We ran rev-vdW-DF2 on orthorhombic PbLuAuSe₃ [Cmc2₁] and found that its formation enthalpy is -0.9 eV atom⁻¹. We ran r2SCAN on orthorhombic LuB₂C₂ [Pbam] and found that its formation enthalpy is -0.5 eV atom⁻¹.